First-principles data

interstitial H near the interfaces of ZrO2 on an interfacial SiO2 layer on Si(001), 0.7 Å into amorphous SiO2 from interface 2, the first SiO2/ZrO2 interface, bonded to 1 O at charge +1 and to 1 Zr at charge -1 by DFT-HSE06 (remark: one site in one model; the H stays a proton, with its electrons on the stack's own atoms) => net spin moment (charge state 0) 1 μB, length of the H atom's shortest bond, to O (charge state 0) 0.994 Å, intrinsic atomic orbital (IAO) charge of the H atom (charge state 0) 0.34 e, largest Hirshfeld spin of one atom, on Si (charge state 0) 0.48 μB